Calculated properties

crystal & symmetry & system & theory & atomic volume [Å3/atom] \\
\hline
AgCd$_{2}$Sc & Fm$\bar{3}$m & +0.8% biaxial strain in the (111) plane & DFT (PBEsol) & 19.3 \\
ordered MoS$_{0.75}$Se$_{0.25}$Te & P3m1 & -0.8% biaxial strain in the (0001) plane & r²SCAN+rVV10 & 21.6 \\